Within PBEsol, La2Ni4P3 (space group #119) is found to have a calculated energy band gap of 0.00 eV.
Sr3Ga (space group #123) was studied in LDA, where its cell volume per atom equals 36.6 Å^3/atom.
FeNi5As (space group #123) was studied in LDA, where its net spin moment equals 0.66 μ_B/atom.
Within LDA, TiMnPdCd (space group Pmmm) (remark: doubtful) is found to have a net spin moment of 0.26 μ_B/atom.
Within G0W0+BSE, monoclinic AlNbO4 (ε_[010] = +1.5%, uniaxial) is found to have an electron–hole binding energy of the lowest direct excitonic state of 1.123 eV, an energy of the first bright exciton of 5.451 eV and a n(589 nm) with excitonic effects of 1.988.
Within PBEsol, ZnTiN2 (space group #156) is found to have a compression modulus of 214 GPa.
Within SevenNet-l3i5 (machine-learned potential), BaSc4O7 (space group Pmmn) is found to have a min. optical phonon freq. at Γ (imag. as negative) of 51.53 cm-1.
Fe3AlInSi3 (space group #2) (biaxially strained by -2% in the (001) plane) was studied in HSE06, where its cell volume per atom equals 12.2 Å^3/atom.
RuCu3Al8 (space group #21) (biaxially strained by +3.6% in the (010) plane) was studied in LDA, where its density of states within about 0.4 eV of the Fermi energy equals 0.403 states/eV per atom.
Ge2H12B2N2 (space group #14) was studied in rVV10, where its cell volume per atom equals 9.6 Å^3/atom.
Al5N4As (space group #166) was studied in HSE06, where its density of states within about 0.2 eV of the Fermi energy equals 0.087 states/eV per atom.
Li2SOH2 (space group #1) (P1-type order, 58% pairs of dissimilar atoms) was studied in AM05, where its CBM effective mass equals 0.55 m_0.
TaPt6Sn (space group #123) (biaxially strained by -3% in the (001) plane) was studied in r²SCAN, where its cell volume per atom equals 15.6 Å^3/atom.
Within GAM, ordered HfSe2.5S0.5 (space group #6) (constrained to the Ti2Se5S lattice) is found to have a calculated energy band gap of 0.00 eV.
Within HSE06, Fe13Ge3 (space group #221) (biaxially strained by +1.5% in the (001) plane) is found to have a net spin moment of 2.23 μ_B/atom.
Mg6TiO8 (space group #225) was studied in HSE06, where its calculated energy band gap equals 5.55 eV.
Within PBEsol, ordered Sr0.5Ca0.5F2 (space group #123) (biaxially strained by -2% in the (001) plane) is found to have a calculated minimum direct band gap of 7.103 eV.
Within r²SCAN, ordered Sn0.25Ge0.75O2 (space group #12) (+2% strain along [100], no Poisson relaxation) is found to have a CBM effective mass of 0.23 m_0.
Within MACE-MPA-0 (machine-learned potential), InAl3AsSb3 (space group #25) (constrained to the InAl3PSb3 lattice) is found to have a compression modulus of 62 GPa.
BaHgSi (space group #194) was studied in PBEsol, where its min. optical phonon freq. at Γ (imag. as negative) equals 50.89 cm-1.
Within LDA, Ti (space group #191) (+1.2% shear deformation between [11-20] and [1-100]) is found to have a density of states within about 0.2 eV of the Fermi energy of 1.013 states/eV per atom, a mean carrier speed at the Fermi energy of 2.383 10⁵ m/s, an energy difference ΔE with respect to the unstrained lattice of 0.425 meV/atom and a shearing stress (τ) of 0.690 GPa.
YPd2Zn (space group R-3m) was studied in PBEsol, where its formation energy per atom equals -0.73 eV per atom.
Au2Pb (space group Fd-3m) (-1.5% biaxial strain in the (001) plane) was studied in LDA (remark: without LO-TO splitting), where its maximum zone-center phonon frequency (no LO-TO splitting) equals 227 cm-1.
MgRh4Al3 (space group #139) was studied in PET-MAD-S 1.6 (machine-learned potential), where its formation energy per atom equals -1.05 eV per atom.
Within PET-OMat-S (machine-learned potential), LiZnCdGaSe4 (space group #82) (biaxially strained by +2.25% in the (110) plane) is found to have a cell volume per atom of 26.0 Å^3/atom.
TiMoTaO6 (space group P-31c) (+3% uniaxial strain along [11-20]) was studied in TASK, where its net spin moment equals 0.33 μ_B/atom.
Within r2SCAN+rVV10, VCo5Al2 (space group #166) (remark: doubtful) is found to have a net spin moment of 0.86 μ_B/atom.
Within HSEsol, LiCdInSe3 (space group #8) (+3% biaxial (010) strain at constant perpendicular cell length) is found to have a calculated energy band gap of 1.75 eV.
Within r²SCAN, KHBr2 (space group I4/mcm) is found to have a formation energy per atom of -1.24 eV per atom.
Within PBEsol, In3B2As5 (space group #44) (biaxially strained by +1.5% in the (100) plane) is found to have a cell volume per atom of 21.8 Å^3/atom.
Within GW (G₀W₀@HSE06), CuHg2AlTe4 (space group Pmn21) (-2% uniaxial strain along [100]) is found to have a calculated minimum direct band gap of 0.866 eV and a median photon energy hν for optical transitions of 4.154 eV.
TiCrC (space group #160) was studied in SevenNet-l3i5 (machine-learned potential) (remark: without LO-TO splitting), where its maximum zone-center phonon frequency (no LO-TO splitting) equals 800 cm-1.